Calculated properties

Formula & Case & Functional & Remark & Result \\
\hline
Si–Si bond-breaking reaction between NH3 and the silicon model molecule SiH3-SiH3 in H2O solution & extra explicit H2O: 3, etchant: 1 mol/L, pathway: direct, no adduct & ωB97M-V/SMD//B3LYP-D4 & this method missed its lab check; no saddle was found, so a constrained structure stands in for it & Gibbs free energy of TS2 (Si–O bond formation) relative to the separated reactants at 25 °C 138.8 kJ mol⁻¹ \\
scission of the Si-N bond of Si(NH2)F2-N(SiH3)2 (a Si3N4 model cluster) by H2F3⁻ in aqueous solution & 3 additional explicit water molecules, 1 M etchant, associative mechanism & ωB97M-V/SMD//B3LYP-D4 & this method missed its lab check; in ωB97M-V/SMD it lies below a neighboring minimum, so is no barrier from that side & ΔG(separated reactants → TS2) at 25 °C with 2 H transfers in TS2 -5.6 kJ mol⁻¹ \\
aqueous-phase reaction of H2O with GeH2(GeH3)-GeH3 (Ge cluster model) that breaks the Ge-Ge bond & direct pathway with no adduct intermediate, in pure water, 6 extra water molecules treated explicitly & PBE0-D3(BJ)/SMD//B3LYP-D4 & this method missed its lab check; in ωB97M-V/SMD it lies below a neighboring minimum, so is no barrier from that side & ΔG of TS2 vs. separated reactants (H transfer, 25 °C) 147.4 kJ mol⁻¹ \\
the aqueous cleavage of the Si-Ge bond of SiH3-GeH3 (a cluster model of SiGe) by F⁻ with NH4⁺ & 3 further explicit waters, etchant at 1 mol/L, its parts already together, associative path & r²SCAN-D4/SMD//B3LYP-D4 & this method missed its lab check; no saddle was found, so a constrained structure stands in for it & Gibbs energy at 25 °C of the second transition state, where the silicon–germanium bond breaks, referenced to infinitely separated reactants 72.2 kJ mol⁻¹; G_rel of the 3rd TS (Si-O bond-forming step, T = 25 °C, zero at separated reactants) 74.7 kJ mol⁻¹ \\